{"formula": "tetragonal PrPdIn5 intermetallic", "sg": "P4/mmm, #123", "xc": "PBEsol, quasi-harmonic to first order", "α_L (directional mean, 300 K, PBEsol) [×10⁻⁶ K⁻¹]": 15.1, "average α_L (PBEsol, 300–1000 K) [×10⁻⁶ K⁻¹]": 15.5, "Grüneisen γ (PBEsol, 300 K)": 1.83, "thermal pressure coefficient αK_T at 300 K (PBEsol) [MPa/K]": 3.16}
{"formula": "tetragonal PaRe2 intermetallic", "sg": "I41/amd, #141", "xc": "PBEsol, quasi-harmonic to first order", "α_L (directional mean, 300 K, PBEsol) [×10⁻⁶ K⁻¹]": 4.6, "Grüneisen γ (PBEsol, 300 K)": 1.44, "PBEsol linear CTE along a at 300 K [×10⁻⁶ K⁻¹]": -8.4, "CTE along b at 300 K (PBEsol) [×10⁻⁶ K⁻¹]": -8.4, "CTE ∥ c at 300 K (PBEsol) [×10⁻⁶ K⁻¹]": 30.5}
{"formula": "tetragonal ThSbTe", "sg": "P4/nmm, #129", "xc": "PBEsol, quasi-harmonic to first order", "α_L (directional mean, 300 K, PBEsol) [×10⁻⁶ K⁻¹]": 10.2, "average α_L (PBEsol, 300–1000 K) [×10⁻⁶ K⁻¹]": 10.4, "Grüneisen γ (PBEsol, 300 K)": 1.67, "thermal pressure coefficient αK_T at 300 K (PBEsol) [MPa/K]": 2.37}
{"formula": "Yb3Mg", "sg": "Pm-3m", "xc": "PBEsol, quasi-harmonic to first order", "α_L (directional mean, 300 K, PBEsol) [×10⁻⁶ K⁻¹]": 18.8, "Grüneisen γ (PBEsol, 300 K)": 0.97}
{"formula": "monoclinic TaSbAs", "sg": "C2/m, #12", "xc": "PBEsol, quasi-harmonic to first order", "α_L (directional mean, 300 K, PBEsol) [×10⁻⁶ K⁻¹]": 7.5, "average α_L (PBEsol, 300–1000 K) [×10⁻⁶ K⁻¹]": 7.8, "Grüneisen γ (PBEsol, 300 K)": 1.38}
{"formula": "tetragonal cadmium tin antimonide (CdSnSb2)", "sg": "P-4m2, #115", "xc": "PBEsol, quasi-harmonic to first order", "α_L (directional mean, 300 K, PBEsol) [×10⁻⁶ K⁻¹]": 5.5, "average α_L (PBEsol, 300–1000 K) [×10⁻⁶ K⁻¹]": 5.9, "Grüneisen γ (PBEsol, 300 K)": 0.59, "thermal pressure coefficient αK_T at 300 K (PBEsol) [MPa/K]": 0.69}
{"formula": "Zr3Nb2Si3C", "sg": "P63/mcm", "xc": "PBEsol, quasi-harmonic to first order", "α_L (directional mean, 300 K, PBEsol) [×10⁻⁶ K⁻¹]": 6.3, "average α_L (PBEsol, 300–1000 K) [×10⁻⁶ K⁻¹]": 7.0, "Grüneisen γ (PBEsol, 300 K)": 1.50, "thermal pressure coefficient αK_T at 300 K (PBEsol) [MPa/K]": 3.40}
{"formula": "Zr5Ti", "sg": "P-62m", "xc": "PBEsol, quasi-harmonic to first order", "α_L (directional mean, 300 K, PBEsol) [×10⁻⁶ K⁻¹]": 6.4, "average α_L (PBEsol, 300–1000 K) [×10⁻⁶ K⁻¹]": 6.8, "Grüneisen γ (PBEsol, 300 K)": 1.00, "thermal pressure coefficient αK_T at 300 K (PBEsol) [MPa/K]": 1.90}
{"formula": "orthorhombic CuZn intermetallic", "sg": "Pnma, #62", "xc": "PBEsol, quasi-harmonic to first order", "α_L (directional mean, 300 K, PBEsol) [×10⁻⁶ K⁻¹]": 17.5, "average α_L (PBEsol, 300–1000 K) [×10⁻⁶ K⁻¹]": 18.2, "Grüneisen γ (PBEsol, 300 K)": 2.15}
{"formula": "CuHf2S4", "sg": "Fd-3m", "xc": "PBEsol, quasi-harmonic to first order", "α_L (directional mean, 300 K, PBEsol) [×10⁻⁶ K⁻¹]": 7.8, "average α_L (PBEsol, 300–1000 K) [×10⁻⁶ K⁻¹]": 8.6, "Grüneisen γ (PBEsol, 300 K)": 1.21, "thermal pressure coefficient αK_T at 300 K (PBEsol) [MPa/K]": 2.39}
{"formula": "YZn2Ga6P8", "sg": "R-3m", "xc": "PBEsol, quasi-harmonic to first order", "α_L (directional mean, 300 K, PBEsol) [×10⁻⁶ K⁻¹]": 6.2, "average α_L (PBEsol, 300–1000 K) [×10⁻⁶ K⁻¹]": 7.0, "Grüneisen γ (PBEsol, 300 K)": 0.80, "thermal pressure coefficient αK_T at 300 K (PBEsol) [MPa/K]": 1.49}
{"formula": "tetragonal thorium molybdenum carbide (Th2MoC2)", "sg": "I4/mmm, #139", "xc": "PBEsol, quasi-harmonic to first order", "α_L (directional mean, 300 K, PBEsol) [×10⁻⁶ K⁻¹]": 4.1, "average α_L (PBEsol, 300–1000 K) [×10⁻⁶ K⁻¹]": 4.4, "Grüneisen γ (PBEsol, 300 K)": 0.84}
{"formula": "rock-salt lanthanum arsenide", "sg": "Fm-3m, #225", "xc": "PBEsol, quasi-harmonic to first order", "α_L (directional mean, 300 K, PBEsol) [×10⁻⁶ K⁻¹]": 9.5, "average α_L (PBEsol, 300–1000 K) [×10⁻⁶ K⁻¹]": 9.7, "Grüneisen γ (PBEsol, 300 K)": 1.42, "thermal pressure coefficient αK_T at 300 K (PBEsol) [MPa/K]": 2.01}
{"formula": "tetragonal NbSiP", "sg": "P4/nmm, #129", "xc": "PBEsol, quasi-harmonic to first order", "α_L (directional mean, 300 K, PBEsol) [×10⁻⁶ K⁻¹]": 6.5, "average α_L (PBEsol, 300–1000 K) [×10⁻⁶ K⁻¹]": 7.4, "Grüneisen γ (PBEsol, 300 K)": 1.46}
{"formula": "tetragonal DyInPb2 intermetallic", "sg": "P4/mmm, #123", "xc": "PBEsol, quasi-harmonic to first order", "α_L (directional mean, 300 K, PBEsol) [×10⁻⁶ K⁻¹]": 18.4, "Grüneisen γ (PBEsol, 300 K)": 2.03, "thermal pressure coefficient αK_T at 300 K (PBEsol) [MPa/K]": 3.19}
{"formula": "PrInSn2", "sg": "P4/mmm", "xc": "PBEsol, quasi-harmonic to first order", "α_L (directional mean, 300 K, PBEsol) [×10⁻⁶ K⁻¹]": 16.2, "average α_L (PBEsol, 300–1000 K) [×10⁻⁶ K⁻¹]": 16.6, "Grüneisen γ (PBEsol, 300 K)": 1.92, "thermal pressure coefficient αK_T at 300 K (PBEsol) [MPa/K]": 3.04}
{"formula": "cubic copper monoselenide (CuSe)", "sg": "F-43m, #216", "xc": "PBEsol, quasi-harmonic to first order", "α_L (directional mean, 300 K, PBEsol) [×10⁻⁶ K⁻¹]": 4.7, "average α_L (PBEsol, 300–1000 K) [×10⁻⁶ K⁻¹]": 5.6, "Grüneisen γ (PBEsol, 300 K)": 0.56}
{"formula": "MoZn9", "sg": "P-3m1", "xc": "PBEsol, quasi-harmonic to first order", "α_L (directional mean, 300 K, PBEsol) [×10⁻⁶ K⁻¹]": 17.8, "average α_L (PBEsol, 300–1000 K) [×10⁻⁶ K⁻¹]": 18.4, "Grüneisen γ (PBEsol, 300 K)": 2.07, "thermal pressure coefficient αK_T at 300 K (PBEsol) [MPa/K]": 5.87}
{"formula": "monoclinic thallium thorium tin telluride (Tl2ThSnTe4)", "sg": "C2/m, #12", "xc": "PBEsol, quasi-harmonic to first order", "α_L (directional mean, 300 K, PBEsol) [×10⁻⁶ K⁻¹]": 19.2, "Grüneisen γ (PBEsol, 300 K)": 1.58, "thermal pressure coefficient αK_T at 300 K (PBEsol) [MPa/K]": 1.86}
{"formula": "HoAuCd", "sg": "P-62m", "xc": "PBEsol, quasi-harmonic to first order", "α_L (directional mean, 300 K, PBEsol) [×10⁻⁶ K⁻¹]": 12.4, "average α_L (PBEsol, 300–1000 K) [×10⁻⁶ K⁻¹]": 12.8, "Grüneisen γ (PBEsol, 300 K)": 1.80, "thermal pressure coefficient αK_T at 300 K (PBEsol) [MPa/K]": 3.46}
{"formula": "hexagonal BeB2C2", "sg": "P63/mmc, #194", "xc": "PBEsol, quasi-harmonic to first order", "α_L (directional mean, 300 K, PBEsol) [×10⁻⁶ K⁻¹]": 3.5, "average α_L (PBEsol, 300–1000 K) [×10⁻⁶ K⁻¹]": 5.9, "Grüneisen γ (PBEsol, 300 K)": 0.72, "thermal pressure coefficient αK_T at 300 K (PBEsol) [MPa/K]": 1.75}
{"formula": "Nd2ThN3", "sg": "Immm", "xc": "PBEsol, quasi-harmonic to first order", "α_L (directional mean, 300 K, PBEsol) [×10⁻⁶ K⁻¹]": 7.5, "average α_L (PBEsol, 300–1000 K) [×10⁻⁶ K⁻¹]": 8.2, "Grüneisen γ (PBEsol, 300 K)": 1.65, "thermal pressure coefficient αK_T at 300 K (PBEsol) [MPa/K]": 3.62}
{"formula": "Zr2BN", "sg": "R-3m", "xc": "PBEsol, quasi-harmonic to first order", "α_L (directional mean, 300 K, PBEsol) [×10⁻⁶ K⁻¹]": 5.7, "average α_L (PBEsol, 300–1000 K) [×10⁻⁶ K⁻¹]": 6.9, "Grüneisen γ (PBEsol, 300 K)": 1.40}
{"formula": "TmTl7", "sg": "Fm-3m", "xc": "PBEsol, quasi-harmonic to first order", "α_L (directional mean, 300 K, PBEsol) [×10⁻⁶ K⁻¹]": 25.5, "Grüneisen γ (PBEsol, 300 K)": 2.26}